Calculated properties

At the SevenNet-0 (machine-learned potential) level, Ag2Au9Cu (space group C2/m) (biaxially strained by -0.75% in the (100) plane) shows a strain energy Es of 0.384 meV atom⁻¹ and an average in-plane normal stress (+ tensile, − compressive) of -0.449 GPa. At the CHGNet 0.3.0 (machine-learned potential) level, GaGeMn (space group P4/nmm) (biaxially strained by +2.4% in the (001) plane) (remark: doubtful: it relaxed to a cell whose proportions differ from the given one's by over 8%) shows a strain energy Es of 5.285 meV atom⁻¹ and an average in-plane normal stress (+ tensile, − compressive) of 2.223 GPa. According to PET-OMAD-S (machine-learned potential), Ni3O4 (space group Cmmm) (biaxially strained by +1.5% in the (001) plane) has a strain energy Es of 3.113 meV atom⁻¹ and an average in-plane normal stress (+ tensile, − compressive) of 3.486 GPa. According to DFT-PBEsol, Ge6Se5Te (space group C2/m) (-3% biaxial strain in the (010) plane) has a strain energy Es of 18.46 meV atom⁻¹ and an average in-plane normal stress (+ tensile, − compressive) of -4.648 GPa.